According to r²SCAN ΔSCF on r²SCAN+rVV10 geometries, a surface Cu atom (bonded to O, and to O of the adsorbate; 0.6 Å below the adsorbate-free surface's top heavy atom) beside intact adsorbed MeOH on bare Cu2O(111) (coverage 0.81 per nm²) (remark: its lab check passed, but had no case like this; another termination may be more stable; the surface is metastable, as it has a lower form; includes a rearrangement of the slab; less sure for a transition metal in a compound) has a ΔE_B(Cu 2p3/2) relative to the substrate line of 0.30 eV, a Cu 2p3/2 BE shift from the substrate line (initial-state part only) of -0.19 eV and a Cu 2p3/2 core-level shift from the substrate line (final-state part only) of 0.49 eV.